We ran RPBE on O at a vacancy of Cu near Cu on Al's site in Cu3Al (Pmmn) (a < b setting) (remark: not checked against measurements) and found that its formation energy relative to that of interstitial O next to a vacancy of Al is -0.61 eV.